According to LDA on r2SCAN+rVV10 geometries, a free-standing brookite TiO2(001) slab with 6 cation layers (lattice allowed to relax in the film plane, areas evaluated as cut, nothing adsorbed, axes of the 9.2 × 5.4 × 5.1 Å cell) (remark: not checked against measurements; these methods wrongly put other TiO2 phases below rutile) has an energy relative to bulk rutile (P42/mnm) of 316.6 meV per cation and an E_bulk(parent crystal) − E_bulk(rutile, P42/mnm) of -31.7 meV per cation.